Computed values

Compound; Symmetry; System; Theory; Result
cubic N2Si; Pa-3; -; r2SCAN+rVV10; "D_calc 4.27 g cm⁻³; energy relative to competing phases 328 meV atom⁻¹; cohesive energy E_c 5.52 eV per atom"
orthorhombic AuCd2NaS4; Cmmm; -; r2SCANh; net magnetization 0.00 μB/atom
LiSrCl3; Cmcm; -; r2SCAN0; heat of formation -2.57 eV per atom
trigonal Ga3NiO3; P321; -; DFT (r2SCAN); net magnetization 0.00 μB/atom
AgCuPtS2; P21/c; -; r2SCAN+rVV10; heat of formation -0.30 eV per atom
CaAl2F8; P21/m; -; DFT (PBEsol); atomic volume 11.4 Å3/atom
monoclinic AsNSr2Zn; P21/m; -; hybrid DFT (HSE06); computed electronic band gap 1.51 eV
Cr3Ni3Pd; Amm2; -; DFT (r2SCAN); atomic volume 12.3 Å3/atom
orthorhombic B2Fe3Mn; Amm2; -; DFT (r2SCAN); K_0 220 GPa
HgAs2O6; P-31m; (10-12) surface; r2SCAN+rVV10; VBM depth below vacuum 7.62 eV
tetragonal Br2CaF8; I422; -; r2SCAN+rVV10; atomic volume 15.2 Å3/atom
orthorhombic Nb2S4V; Pbcn; transition: Néel; HSE06 fit to orders; "mean-field Néel temperature T_N from HSE06 energy mapping 624 K; θ_CW (HSE06, fit to magnetic configurations) -601 K; magnon bandwidth from HSE06 energy mapping 109 meV; spin-wave speed c from a spin model fitted to HSE06 energies of magnetic orderings 45.9 km s⁻¹"
hexagonal Mn3SiTiZr; P63mc; -; DFT (r2SCAN); computed electronic band gap 0.00 eV
ZrTi2O5; C2/m; -; r2SCAN+U; atomic volume 12.5 Å3/atom
trigonal AuBa6Hf2O18ScTi2; P3m1; -; DFT (r2SCAN); atomic volume 14.2 Å3/atom
orthorhombic O2PtZn; Pbcm; -; DFT (r2SCAN); heat of formation -1.04 eV per atom